Calculations on CH$_{3}$C(O)NC* dissociation to CH$_{2}$C(O)NC* + H* at the (10$\bar{1}$5) surface of ruthenium with harmonic transition-state theory on r2SCAN+rVV10//rev-vdW-DF2 (remark: the same calculation in rev-vdW-DF2 missed its lab check on barriers) yield a lg(k$_{fwd}$/s⁻¹) at 200 °C of 10.2, a lg(k$_{fwd}$/s⁻¹) at 300 °C of 10.6, a lg(k$_{fwd}$/s⁻¹) at 400 °C of 10.9 and a log10 of the site-normalized backward rate constant in s⁻¹ at unit coverages, 300 °C of 6.8. Calculations on AlCl$_{2}$* dissociation to AlCl* + Cl* at the (321) surface of molybdenum with harmonic transition-state theory on rev-vdW-DF2 (remark: this method missed its lab check on barriers) yield a lg(k$_{fwd}$/s⁻¹) at 200 °C of 11.3, a lg(k$_{fwd}$/s⁻¹) at 300 °C of 11.5, a lg(k$_{fwd}$/s⁻¹) at 400 °C of 11.7 and a log10 of the site-normalized backward rate constant in s⁻¹ at unit coverages, 300 °C of 4.4.